Crystal, System, Functional, Remark, Result
"TiN (100), bare", "reaction WCl5 → WCl4* + Cl* at a full inhibitor layer of bis(dimethylamino)dimethylsilane (bound by SiMe2(NMe2)2 → SiC4H12N* + C2H6N*; 1.1 per nm²), lateral cell area 1.78 nm², under 10 Pa of gas", transition-state theory on optB88-vdW//r2SCAN+rVV10, "not checked against measurements; a higher saddle may lie on the way; its electronic state is in doubt; no saddle was found; the product can fall back, so it assumes a further step that takes 1 s; the products lie above the transition state; with estimated vibrations", "log10 of the net turnover frequency in s⁻¹ at 250 °C, neglecting competing reactions -7.9; log10 of the net turnover frequency in s⁻¹ at 400 °C, neglecting competing reactions -6.1; log10 of the net turnover frequency in s⁻¹ at 550 °C, neglecting competing reactions -5.0"
a-HfO2 (6.7 OH/nm²), "tetraisopropoxohafnium adsorbed on a full inhibitor layer of bis(dimethylamino)dimethylsilane (bound by SiMe2(NMe2)2 + H* → SiC4H12N* + C2H7N; 1.7 per nm²), less one molecule per cell,, in-plane cell area 1.19 nm²", transition-state theory on r2SCAN+rVV10, not checked against measurements; crowded by its periodic images; one patch of a glass that a learned potential made; with estimated vibrations, activation energy for molecular desorption from the Arrhenius equation at 250 °C 1.81 eV; log10(ν_des / s⁻¹) for desorption of the intact molecule at 250 °C 23.8; log10 of the molecular desorption rate constant in s⁻¹ at 150 °C 2.2; log10 of the molecular desorption rate constant in s⁻¹ at 250 °C 6.4; log10 of the molecular desorption rate constant in s⁻¹ at 350 °C 9.2
a-SiO2 (4.1 OH/nm²), "HfCl4 adsorbed on a full inhibitor layer of (dimethylamino)dimethyl(octyl)silane (bound by SiMe2(nOct)(NMe2) + H* → SiC10H23* + C2H7N; 2.8 per nm²), in-plane cell area 1.45 nm²", rev-vdW-DF2//r2SCAN+rVV10, not checked against measurements; one patch of a glass that a learned potential made; the slab has a lower form, "adsorption energy for molecular (undissociated) adsorption, negative if favourable -0.57 eV"
clean Ru(0001) surface, "H2O adsorbed on a full inhibitor layer of trimethylamine (bound by NMe3 → C3H8N* + ½ H2; 3.2 per nm²), lateral cell area 1.57 nm², under 10 Pa of gas", transition-state theory on r2SCAN+rVV10, this method missed its lab check on layers' densities and losses; includes a rearrangement of the surface, "log10 of the fractional coverage of physisorbed or chemisorbed intact molecules in equilibrium with the gas at 250 °C, not counting reactions -5.2"
clean W(110) surface, "reaction Mo(C6H6)2 → C12H11Mo* + H* (by C-H scission) at a full inhibitor layer of acetylacetone (enol) (bound by Hacac → C5H7O2* + ½ H2; 2.7 per nm²), in-plane cell area 1.48 nm²", optB88-vdW//r2SCAN+rVV10, not checked against measurements; an unconfirmed saddle; the top may be a constrained point on the way into the layer, activation energy from the adsorbed state 3.38 eV
clean Cu(111) surface, "tricarbonyl(1,3-cyclohexadiene)ruthenium adsorbed on a full inhibitor layer of aniline (bound by aniline → C6H6N* + ½ H2; 5.4 per nm²), less one molecule per cell,, in-plane cell area 1.48 nm²", r2SCAN+rVV10, not checked against measurements, "adsorption energy for molecular (undissociated) adsorption, negative if favourable -0.51 eV"